Simulation summary

the reaction Ru(tmm)(CO)3* → Ru(tmm)(CO)2* + CO* on Ru(10-15) precovered with 11.8 H per nm², 1.69 nm² cell, tmm: trimethylenemethane
functional: RPBE//rev-vdW-DF2
remark: a ligand is bound by another atom than usual; the top lies below the separated reactants or products
activation barrier from the adsorbed reactant: -0.02 eV

H2* → 2 H* on CO-precovered Ir(111) (7.8 CO/nm²), 1.03 nm² cell
functional: rev-vdW-DF2
remark: this method missed its lab check on clean surfaces' barriers; DFT didn't follow the whole path
activation barrier from the adsorbed reactant: 0.17 eV
reverse activation barrier from the separately adsorbed products: 0.89 eV
energy of the transition state relative to the gas-phase reactant: 0.12 eV

the reaction HCOOH* → HCOO* + H* on Rh(211) precovered with 1.7 hfac per nm², 1.78 nm² cell, hfac: hexafluoroacetylacetonate
functional: RPBE//rev-vdW-DF2
remark: the layer has a lower arrangement that the search missed; the search may have missed a lower arrangement of the layer
activation barrier from the adsorbed reactant: 0.72 eV
reverse activation barrier from the separately adsorbed products: 1.49 eV